DFT results

Q: What does r²SCAN give for D022 HfAl3(101) (terminated by half a plane of Al, with Al and Hf beneath)?
A: The directionally averaged tensile surface stress is 1.3 N/m.